crystal & space group & method & formation energy [eV per atom] \\
\hline
CrPt4AuP & P4/mmm & BEEF-vdW & -0.24 \\